B3LYP-D4/C-PCM run on first intermediate in the aqueous cleavage of the Ge-O bond of Ge(OH)3-OSiH3 (a cluster model of SiGe's oxide) by H3PO4, 2 further explicit waters, etchant at 1 mol/L, associative path; at this point: adduct finished: Ge–O distance to the leaving group = 1.835 angstrom